Computed values

compound & case & theory & remark & H–O separation at the saddle point for the bond that forms [Å] & Si–O separation at the saddle point for the bond that forms [Å] & d_TS(O–H) of the bond cleaved in the reaction [Å] & d_TS(Si–O) of the bond cleaved in the reaction [Å] & lower bound on the magnitude of the imaginary vibrational frequency at the transition state [cm⁻¹] & ZPE correction to the transition-state energy, relative to the separated reactants [eV] \\
\hline
amorphous SiO2 film surface with an areal OH density of 4.1/nm² & reaction OH* + OctPO3H2 → C8H18O3P* + H2O (OctPO3H2 = octylphosphonic acid), A = 2.90 nm² per cell & r2SCAN+rVV10 & one patch of a glass that a learned potential made; the slab has a lower form & 1.17 & 1.81 & 1.23 & 1.77 & 255 & 0.03 \\